crystal & symmetry & system & functional & enthalpy of formation [eV/atom] \\
\hline
TaW$_3$ & Immm & - & DFT (r2SCAN) & -0.09 \\
ScMgCo$_4$B$_4$ & Cmmm & - & DFT (r2SCAN) & -0.39 \\
hexagonal antiperovskite Ba$_3$SbN & - & - & DFT (r2SCAN) & -1.09 \\
Y$_2$GaS & I4$_1$/amd & - & r2SCAN+rVV10 & -1.45 \\
Dy$_2$Zr$_2$N$_3$ & C2/m & - & DFT (r2SCAN) & -1.70 \\
Mg$_4$GaAl$_3$Cr$_4$S$_{16}$ & P2/m & - & DFT (r2SCAN) & -1.27 \\
Rb2NiO2 & I4/mmm & - & r2SCANh & -1.35 \\
Al$_5$Se$_8$ & F$\bar{4}$3m & - & DFT (PBEsol) & -0.76 \\
CaMnF5 & C2/c & - & r2SCAN+U & -3.41 \\
ThMoSn$_2$ & Pnma & - & r2SCAN+rVV10 & -0.15 \\
CoOs$_7$ & P$\bar{6}$m2 & - & DFT (r2SCAN) & 0.08 \\
Tl6CdBr8 & Fm-3m & - & r2SCAN+rVV10 & -0.93 \\
Ba2PtIn3 & Cm & - & DFT (r2SCAN) & -0.69 \\
AgInTeSe & I2$_1$2$_1$2$_1$ & - & r2SCAN+rVV10 & -0.40 \\
MgIrB & P6$_2$22 & - & DFT (r2SCAN) & -0.51 \\
Dy$_4$Cu$_3$Sb$_8$ & I$\bar{4}$2m & - & DFT (r2SCAN) & -0.74 \\
K2CdO2 & Pbcn & - & DFT (r2SCAN) & -1.30 \\
MgMnHf2O6 & R3 & - & r2SCAN+U & -3.30 \\
MgZr(BO$_3$)$_2$ & R$\bar{3}$ & - & DFT (r2SCAN) & -3.04 \\
Ag$_2$InBS$_4$ & I$\bar{4}$ & - & HSEsol & -0.45 \\
InAlN$_2$ & P1 & treated as non-magnetic & DFT (r2SCAN) & -0.79 \\
HgCdTeS & Pna2$_1$ & - & r2SCAN+rVV10 & -0.40 \\
MgHg$_2$S$_3$ & Imm2 & - & PBE0 & -0.69 \\
Fe12SiB5 & Immm & - & DFT (r2SCAN) & -0.15 \\
Na$_2$NiH$_4$ & I4/mmm & - & DFT (r2SCAN) & -0.23 \\
Ta$_8$Sn & Immm & - & DFT (r2SCAN) & -0.02 \\
Zr6AlTe2 & P-62m & - & DFT (r2SCAN) & -0.63 \\
NbRh4In3 & Im-3m & - & DFT (r2SCAN) & -0.44 \\
RbGeI$_3$ & Pm$\bar{3}$m & - & r2SCAN+rVV10 & -0.85 \\
ThTe3 & Cmcm & - & r2SCAN+rVV10 & -1.10 \\
Al$_{72}$SbO$_{72}$N$_{23}$ & P3m1 & - & DFT (r2SCAN) & -2.72 \\
Cd$_2$TeSe & I$\bar{4}$2d & - & DFT (r2SCAN) & -0.66 \\